r²SCAN predicts that an O atom (bonded to 2 Ga and 1 Zn; 3.49 Å from the defect) at an O vacancy holding one H (charge +1; as H on metal; the missing O was bonded to 1 In and 3 Zn; nearest metals Zn at 1.8 Å, Zn at 2.0 Å, In at 2.2 Å, Zn at 2.6 Å and Ga at 3.3 Å) in amorphous-phase InGaZnO4 (remark: such values missed their lab check; a learned potential made the glass) has a ¹⁷O quadrupole coupling C_Q (eQV_zz/h) of 4.87 MHz and a ηQ of 0.16.